{"formula": "antiperovskite Yb3SnO", "sg": "Pm-3m", "case": "Bi substituting for Sn, 1 in 8", "xc": "LAK", "remark": "doubtful", "electronic DOS in a window of about ±0.4 eV centered on the Fermi energy [states/eV per atom]": 0.065}
{"formula": "Ca3Mg2Al7", "case": "slab cut parallel to the (100) plane, thickness ≈ 14 Å, indices referred to the ordered cell", "xc": "HSE06", "remark": "doubtful: a label or description may not fit the structure that was computed", "electronic DOS in a window of about ±0.2 eV centered on the Fermi energy [states/eV per atom]": 0.351}
{"formula": "Nb2Ru3Al", "sg": "P4/mmm, tetragonal", "case": "(1 1 0) slab, d_slab = 8.8 Å", "xc": "r²SCAN+D3(BJ)+SOC", "surface energy [J/m²]": 2.61}
{"formula": "ordered W0.25Mo0.75S0.5Se1.5", "sg": "Pm, monoclinic", "xc": "HISS+SOC", "calculated largest energy gap near the Fermi level [eV]": 1.370, "calculated E_LUMO − E_HOMO [eV]": 1.370}
{"formula": "TaNiGe", "sg": "Pnma, orthorhombic", "case": "(1 0 0) slab, d_slab = 6.2 Å", "xc": "r2SCAN", "surface energy [J/m²]": 2.81}
{"formula": "Y3Cu2Au", "sg": "P4/mmm", "xc": "PBEsol", "mean atomic volume [A^3/atom]": 20.9}
{"formula": "Ti2VSi3", "sg": "Amm2", "xc": "PBEsol", "heat of formation [eV/atom]": -0.56}
{"formula": "Mg4Zr5", "sg": "I4/mmm, tetragonal", "case": "neutral vacancy on the zirconium sublattice (next to 6 Mg and 6 Zr), 27-atom supercell, Zr-rich conditions", "xc": "WC", "remark": "doubtful: it includes the strain energy of another functional's geometry", "formation enthalpy [eV]": 1.84}
{"formula": "RbAu3Si", "sg": "R3m, rhombohedral", "case": "(11-20) slab, d_slab = 13.6 Å", "xc": "PBEsol", "E_vac − EF [eV]": 3.48}
{"formula": "CaYAgCu", "sg": "F-43m", "case": "Pb substituting for Ag, 1 in 8", "xc": "LDA", "electronic DOS in a window of about ±0.4 eV centered on the Fermi energy [states/eV per atom]": 0.677}
{"formula": "Sc4GaTe2Se", "sg": "P2/m, monoclinic", "case": "neutral vacancy on the tellurium sublattice (site 1 of 2), 32 atoms/cell", "xc": "r²SCAN+SOC", "electronic DOS in a window of about ±0.4 eV centered on the Fermi energy [states/eV per atom]": 0.436}
{"formula": "WMoSSe3", "sg": "P-6m2", "case": "Nb substituting for Mo, 1 in 6", "xc": "HSE06", "calculated largest energy gap near the Fermi level [eV]": 0.358, "calculated E_LUMO − E_HOMO [eV]": 0.000}